Calculated properties

According to r²SCAN, tetragonal magnesium aluminate (MgAl2O4) [I-42d, No. 122] has a shear modulus of 58 GPa and a Young's modulus of 152 GPa. When MgAl2O4 (spinel, Fd-3m) is measured, the shear modulus is 108 GPa (single crystal, 298 K, Hill average from single-crystal elastic constants) and the Young's modulus is 237.9 GPa (ceramic, about 5% porosity, sintered).

According to r²SCAN+rVV10, monoclinic PO2 [Cm, No. 8] has a shear modulus of 23.1 GPa and a Young's modulus of 60.2 GPa.

At the r²SCAN+U level, BaFe3AsO7 [R-3m] shows a shear modulus of 20 GPa and a Young's modulus of 54 GPa.

According to r²SCAN, monoclinic Pd5Se2 [C2/c, No. 15] has a shear modulus of 26 GPa and a Young's modulus of 72 GPa.

According to r²SCAN, orthorhombic SrPbHf2O6 [Pmn2_1, No. 31] has a shear modulus of 85 GPa and a Young's modulus of 215 GPa.

At the r²SCAN level, orthorhombic Sr2MnO3 [Immm, No. 71] shows a shear modulus of 65 GPa and a Young's modulus of 162 GPa.

According to r²SCAN, hexagonal lithium borocarbide (LiBC) [P-6m2, No. 187] has a shear modulus of 126 GPa and a Young's modulus of 298 GPa.

According to r²SCAN, tetragonal Zr2Co2Cd [P4/mbm, No. 127] has a shear modulus of 54 GPa and a Young's modulus of 141 GPa.

According to r²SCAN, Sr2PbTiO6 [P21/c] has a shear modulus of 77 GPa and a Young's modulus of 198 GPa.

At the r²SCAN+U+rVV10 level, Tl3MnO6 [Ibca] shows a shear modulus of 39 GPa and a Young's modulus of 108 GPa.

At the r²SCAN level, KTi2BiTe [I4mm] shows a shear modulus of 13 GPa and a Young's modulus of 34 GPa.

According to r²SCAN, cubic TaRe2Si [Fm-3m, No. 225] has a shear modulus of 118 GPa and a Young's modulus of 314 GPa.

According to r²SCAN, MgMnAl2O6 [R-3] has a shear modulus of 139 GPa and a Young's modulus of 347 GPa.

At the r²SCAN level, orthorhombic Nb4Mn2Ge [Cmmm, No. 65] shows a shear modulus of 103 GPa and a Young's modulus of 254 GPa.

According to r²SCAN, cubic Ba2RuNbO6 [Pm-3m, No. 221] has a shear modulus of 98 GPa and a Young's modulus of 249 GPa.

At the r²SCAN level, orthorhombic CuZr2N3 [Immm, No. 71] shows a shear modulus of 87 GPa and a Young's modulus of 225 GPa.